Simulation summary

[TM] Pt2SSe3, neutral Se monovacancy (site 6 of 6) in a sheet, 36-atom cell, μi = μi(pure element) (remark: doubtful: it includes the strain energy of another functional's geometry): formation energy = 2.19 eV
[DFT-r2SCAN] Ca2YAu3 (Cmmm), neutral Y-on-Ca antisite, 24-atom cell, from the pure elements: formation energy = -0.28 eV
[DFT (LDA)] CaSnN2 (I-42d), neutral interstitial Sn, 32-atom cell, μi = μi(pure element) (remark: doubtful: it includes the strain energy of another functional's geometry): formation energy = 4.82 eV
[DFT-PBEsol] Ti4AuInN2 (P-6m2), neutral Au monovacancy, 32-atom cell, μi = μi(pure element): formation energy = 2.23 eV
[DFT-r2SCAN] Fe2Ge3 (P-4c2), neutral C interstitial, 40-atom simulation cell, Ge-rich chemical potentials (remark: doubtful): formation energy = 2.70 eV
[DFT-r2SCAN] Ca2MgNi4Sb3 (P-4m2), neutral Mg interstitial, 30-atom cell, from the pure elements: formation energy = 2.11 eV
[DFT-PBEsol] LiScTi2O6 (R3), neutral Li antisite on the Sc site, 40-atom cell, μi = μi(pure element): formation energy = 8.16 eV
[OFR2] Pb3SnSeTe3 (Pmm2), neutral Te interstitial, 32-atom cell, from the pure elements (remark: doubtful: it includes the strain energy of another functional's geometry): formation energy = 1.03 eV
[DFT-PBEsol] IrNi2CuAl4 (Pmm2), neutral Ni monovacancy (site 2 of 4), 32-atom cell, μi = μi(pure element): formation energy = 1.09 eV
[PET-OMat-S (machine-learned potential)] CsRb3Cu2As2 (Pm), neutral Cs-on-Rb antisite (next to 4 As, 2 Cs, 4 Cu and 4 Rb), 32-atom cell, from the pure elements: formation energy = -0.02 eV
[MACE-MPA-0 (machine-learned potential)] Pt6PdNi (P4/mmm), neutral Pd antisite on the Pt site (next to 4 Pd and 8 Pt), 32-atom cell, μi = μi(pure element): formation energy = -0.06 eV
[r²SCAN+SOC] ScMoB2 (Amm2), neutral Mo vacancy, 28-atom cell, from the pure elements: formation energy = 4.10 eV
[HSE06+D3(BJ)] VB2F8 (C2/m), neutral F vacancy (site 1 of 3), 33-atom cell, from the pure elements (remark: doubtful: it includes the strain energy of another functional's geometry): formation energy = 6.38 eV
[DFT-HSE06] WMn2 (Fd-3m), neutral W monovacancy, 24-atom simulation cell, W-rich chemical potentials (remark: doubtful: it includes the strain energy of another functional's geometry): formation energy = 3.28 eV
[r²SCAN-L] Y6PdBi2 (P31m), neutral interstitial Bi, 27-atom cell, μi = μi(pure element) (remark: doubtful: it includes the strain energy of another functional's geometry): formation energy = 0.00 eV
[DFT-HSE06] LaCuGa (P31m), neutral H interstitial, 27-atom cell, from the pure elements (remark: doubtful: it includes the strain energy of another functional's geometry): formation energy = -0.53 eV